Calculated properties

Crystal & Space group & Case & Theory & Result \\
\hline
OsBiBa$_{2}$O$_{6}$ & R$\bar{3}$ & - & hybrid DFT (HSE06) & theoretical electronic band gap 2.30 eV \\
BaAgO2 & P4/mmm & - & DFT (r2SCAN) & theoretical electronic band gap 0.00 eV \\
Ba2Mn3Sb2O2 & I4/mmm & double counting: following, kelvin: 600 & PBEsol+DMFT at 600 K, paramagnetic & paramagnetic DFT+DMFT gap 1.2 eV; maximum single-axis long-lived local moment of the paramagnetic phase from DMFT 4.8 μ_B; largest DMFT instantaneous local moment m$_{inst}$ along the spin quantisation axis 4.83 μ_B \\
Al$_{2}$TiCs$_{2}$As$_{4}$ & P4$_{2}$/mcm & - & r2SCAN+rVV10 & modulus of rigidity (G) 23.6 GPa; modulus of elasticity 57 GPa \\
Cu$_{4}$MgHo & F$\bar{4}$3m & - & DFT (r2SCAN) & heat of formation -0.25 eV/atom \\
TaV2H & P63/mmc & - & DFT (r2SCAN) & net magnetic moment μ 0.00 μB per atom \\
TiUSb & P4/nmm & - & DFT (PBE) & maximum on-site magnetic moment 2.53 μ_B; saturation magnetisation μ_0M_s 0.00 T; abs((N_↑ − N_↓)/(N_↑ + N_↓)) at E$_{F}$ 0.0 %; energy gain of the FM state over the most stable alternative spin configuration -17 meV per magnetic atom \\
GaYb & Pm$\bar{3}$m & - & DFT (r2SCAN) & heat of formation -0.61 eV/atom \\
V$_{2}$LiF$_{6}$ & P4$_{2}$/mnm & - & r2SCAN+rVV10 & heat of formation -3.26 eV/atom \\
NbCrF$_{6}$ & I4/mmm & - & r2SCAN+U fit to orders, Monte Carlo & T_N from exchange constants fitted to spin-configuration energies 76 K \\
TiFe$_{3}$Ba$_{4}$O$_{12}$ & Im$\bar{3}$ & - & DFT (r2SCAN) & decomposition energy ΔE$_{d}$ (compound minus competing phases) 51 meV per atom \\
YH$_{2}$ & Cmce & - & DFT (PBE) & net magnetic moment μ 0.00 μB per atom \\